Computed values

| Formula | Case | Functional | Remark | Result |
|---|---|---|---|---|
| amorphous Al2O3 with 7.2 OH/nm² | reaction MoCl5 → MoCl4* + Cl* at a full inhibitor layer of HCOOH (bound by HCOOH + OH* → CHO2* + H2O; 4.5 per nm²), less one molecule per cell,, 1.11 nm² cell | HSE06-D3(BJ)//r²SCAN+rVV10 | not checked against measurements; from a constrained structure, not a true saddle; one patch of a glass that a learned potential made; the slab has a lower form | apparent barrier (transition state vs. separated reactants) 0.22 eV; Ea from the adsorbed state 1.81 eV; change in transition-state energy due to the inhibitor (inhibited − uninhibited, most favorable site on each) 2.19 eV |
| amorphous Si3N4 with 4.3 NH2 and 4.3 NH per nm² | reaction Ru(chd)(CO)3 → Ru(chd)(CO)2* + CO (Ru(chd)(CO)3 = tricarbonyl(1,3-cyclohexadiene)ruthenium) at a full inhibitor layer of acetylacetone (enol) (bound by Hacac + NH2* → C5H7O2* + NH3; 3.4 per nm²), 1.16 nm² cell | ωB97M-V//r²SCAN+rVV10 | not checked against measurements; from a constrained structure, not a true saddle; its edge-sharing tetrahedra may be unusually reactive; one patch of a glass that a learned potential made; the slab has a lower form | apparent barrier (transition state vs. separated reactants) 4.68 eV; Ea from the adsorbed state 5.36 eV; change in transition-state energy due to the inhibitor (inhibited − uninhibited, most favorable site on each) 3.92 eV |
| clean (111) facet of Cu | reaction Hf(NMe2)4 → C8H23HfN4* + H* (by C-H scission; Hf(NMe2)4 = tetrakis(dimethylamido)hafnium) at a full inhibitor layer of ethanethiol (bound by EtSH → C2H5S* + ½ H2; 6.1 per nm²), less one molecule per cell,, 1.48 nm² cell | optB88-vdW//r²SCAN+rVV10 | not checked against measurements; an unconfirmed saddle | apparent barrier (transition state vs. separated reactants) 0.42 eV; Ea from the adsorbed state 1.38 eV |
| bare Mo(110) | reaction SiH2(NEt2)2 → SiH(NEt2)2* + H* (SiH2(NEt2)2 = bis(diethylamino)silane) at a full inhibitor layer of (dimethylamino)trimethylsilane (bound by SiMe3(NMe2) → SiC5H14N* + ½ H2; 2.0 per nm²), less one molecule per cell,, 1.54 nm² cell | r²SCAN+rVV10 | not checked against measurements | apparent barrier (transition state vs. separated reactants) -3.31 eV; Ea from the adsorbed state 0.11 eV; energy change of reaction from isolated reactants to adsorbed products -3.68 eV |
| clean (0001) facet of Ru | reaction Ru(EtCp)2 → C14H17Ru* + H* (by C-H scission; Ru(EtCp)2 = bis(ethylcyclopentadienyl)ruthenium) at a full inhibitor layer of butanal (bound by butanal → C4H7O* + ½ H2; 3.8 per nm²), less one molecule per cell,, 1.57 nm² cell | optB88-vdW//r²SCAN+rVV10 | not checked against measurements; the inhibitors move aside, over an unknown barrier | apparent barrier (transition state vs. separated reactants) -0.39 eV; Ea from the adsorbed state 0.80 eV; change in transition-state energy due to the inhibitor (inhibited − uninhibited, most favorable site on each) 1.28 eV; energy change of reaction from isolated reactants to adsorbed products -1.08 eV |
| hydroxylated monoclinic ZrO2(-111) with 4.5 bridging OH nm⁻² | reaction [C5H7O2]* + Ru(tmm)(CO)3 → [C5H7O2]Ru(tmm)(CO)2* + CO (Ru(tmm)(CO)3 = tricarbonyl(trimethylenemethane)ruthenium) at a full inhibitor layer of acetylacetone (enol) (bound by Hacac + OH* → C5H7O2* + H2O; 3.0 per nm²), less one molecule per cell,, 1.33 nm² cell | rev-vdW-DF2//r²SCAN+rVV10 | not checked against measurements; from a constrained structure, not a true saddle; the reference layer relaxed to a lower form | apparent barrier (transition state vs. separated reactants) 1.96 eV; Ea from the adsorbed state 2.45 eV |
| methylated amorphous SiO2 with 2.8 Si-CH3/nm² and 1.4 OH/nm² (model of SiOCH) | reaction O-[C3H9Si]* + RuCpEt(CO)2 → O-Ru(C5H5)(CO)2* + [C3H9Si]Et (RuCpEt(CO)2 = dicarbonyl(cyclopentadienyl)(ethyl)ruthenium) at a full inhibitor layer of (dimethylamino)trimethylsilane (bound by SiMe3(NMe2) + H* → SiC3H9* + C2H7N; 0.7 per nm²), 1.45 nm² cell | rev-vdW-DF2//r²SCAN+rVV10 | not checked against measurements; a higher saddle may lie on the way; a spectator ligand has slipped on or left its metal; one patch of a glass that a learned potential made; the slab may have a lower form | apparent barrier (transition state vs. separated reactants) 3.08 eV; Ea from the adsorbed state 3.65 eV |
| clean (0001) facet of Co | reaction [C6H17N2Si]* + Ru(EtCp)2 → EtCp* + [C6H17N2Si]Ru(EtCp)* (Ru(EtCp)2 = bis(ethylcyclopentadienyl)ruthenium) at a full inhibitor layer of bis(dimethylamino)dimethylsilane (bound by SiMe2(NMe2)2 → SiC6H17N2* + ½ H2; 0.7 per nm²), 1.47 nm² cell | rev-vdW-DF2//r²SCAN+rVV10 | not checked against measurements; from a constrained structure, not a true saddle | apparent barrier (transition state vs. separated reactants) 1.41 eV; Ea from the adsorbed state 1.97 eV |
| TiN(100) (clean surface) | reaction [C4H7O]* + Ru(tmm)(CO)3 → [C4H7O]Ru(tmm)(CO)2* + CO (Ru(tmm)(CO)3 = tricarbonyl(trimethylenemethane)ruthenium) at a full inhibitor layer of butanal (bound by butanal → C4H7O* + ½ H2; 5.6 per nm²), 1.78 nm² cell | optB88-vdW//r²SCAN+rVV10 | not checked against measurements; an unconfirmed saddle | apparent barrier (transition state vs. separated reactants) 2.25 eV |
| amorphous SiC:H with a hydrogen content of 42 at.% (simulation cell Si40C44H60) | reaction Si-CH3 + H2 → Si-H + CH4 of one molecule with one Si-CH3 bond, lowest found in a search over such bonds | r²SCAN on r²SCAN+rVV10 geometries | barely checked against measurements; the glass is a bond-switching model; probably about 0.2 eV too low, to judge by coupled cluster on molecules | saddle-point energy (isolated molecule + pristine glass taken as zero) 2.68 eV |
| amorphous silicon oxycarbide with 9% C and no H (modelled as Si42C10O64) | reaction Si-C + H2O → Si-OH + H-C of one molecule with one Si-C bond, at one 1.94 Å bond picked for a low transition state, with the attacked Si bonded to 3 O and 1 C, and the leaving C to 4 Si at angles of 106°, 110° and 114° to the bond | PBE0-D3(BJ) on r²SCAN+rVV10 geometries | barely checked against measurements; the glass is a bond-switching model; probably about 0.2 eV too low, to judge by coupled cluster on molecules | saddle-point energy (isolated molecule + pristine glass taken as zero) 0.46 eV; transition-state energy above the molecule's lowest state beside the bond 0.96 eV |
| amorphous HfO2 with 6.7 OH per nm² | reaction HfCl4 → HfCl3* + Cl* at a full inhibitor layer of 2,2,6,6-tetramethyl-3,5-heptanedione (enol) (bound by Hthd + OH* → C11H19O2* + H2O; 1.7 per nm²), 1.19 nm² cell | optB88-vdW//r²SCAN+rVV10 | not checked against measurements; from a constrained structure, not a true saddle; one patch of a glass that a learned potential made; the top may be a constrained point on the way into the layer | apparent barrier (transition state vs. separated reactants) 0.86 eV; change in transition-state energy due to the inhibitor (inhibited − uninhibited, most favorable site on each) 2.86 eV |
| phosphosilicate glass with one P to eight Si (modelled as Si32P4O74) | reaction Si-O + NH3 → Si-NH2 + H-O of one molecule with one Si-O bond, at one 1.62 Å bond picked as typical, with the attacked Si bonded to 4 O, and the leaving O to 2 Si at an angle of 131° to the bond | r²SCAN+rVV10 | barely checked against measurements; the glass is a bond-switching model; probably about 0.2 eV too low, to judge by coupled cluster on molecules | saddle-point energy (isolated molecule + pristine glass taken as zero) 1.59 eV; transition-state energy above the molecule's lowest state beside the bond 1.88 eV |
| non-crystalline SiCN hydrogenated to 39 at.% H (cell formula Si36N22C28H54) | reaction Si-N + H2O → Si-OH + H-N of one molecule with one Si-N bond, at one 1.72 Å bond picked as typical, with the attacked Si bonded to 4 N, and the leaving N to 3 Si at angles of 120° and 127° to the bond | r²SCAN+rVV10 | barely checked against measurements; the glass is a bond-switching model; other bonds change too; probably about 0.2 eV too low, to judge by coupled cluster on molecules; the attacked bond doesn't fully break | saddle-point energy (isolated molecule + pristine glass taken as zero) 1.42 eV; transition-state energy above the molecule's lowest state beside the bond 1.82 eV |
| clean (110) facet of W | reaction MoCl5 → MoCl4* + Cl* at a full inhibitor layer of trichloro(propyl)silane (bound by Si(nPr)Cl3 → SiC3H7* + 3 Cl*; 1.3 per nm²), less one molecule per cell,, 1.48 nm² cell | rev-vdW-DF2//r²SCAN+rVV10 | not checked against measurements; its electronic state is in doubt; the inhibitors move aside, over an unknown barrier | apparent barrier (transition state vs. separated reactants) -6.41 eV; change in transition-state energy due to the inhibitor (inhibited − uninhibited, most favorable site on each) -0.27 eV |
| hydrogenated amorphous silicon nitride (SiN:H) with 20% H (modelled as Si44N62H26) | reaction Si-H + CH3OH → Si-OCH3 + H2 of one molecule with one Si-H bond, at one 1.47 Å bond picked as typical, with the attacked Si bonded to H at 1.47, N at 1.70, N at 1.73 and N at 1.78 Å, and the leaving H to 1 Si | rev-vdW-DF2 on r²SCAN+rVV10 geometries | barely checked against measurements; the glass is a bond-switching model; probably about 0.2 eV too low, to judge by coupled cluster on molecules | saddle-point energy (isolated molecule + pristine glass taken as zero) 2.06 eV; transition-state energy above the molecule's lowest state beside the bond 1.50 eV |
| Ta2O5 glass | reaction Ta-O + NH3 → Ta-NH2 + H-O of one molecule with one Ta-O bond, lowest found in a search over such bonds | rev-vdW-DF2 on r²SCAN+rVV10 geometries | barely checked against measurements; a learned potential made the glass; probably about 0.2 eV too low, to judge by coupled cluster on molecules; the search is unsure in glasses with a metal; the attacked bond doesn't fully break; includes a lasting rearrangement of the glass; a higher saddle may lie on the way | saddle-point energy (isolated molecule + pristine glass taken as zero) 0.17 eV |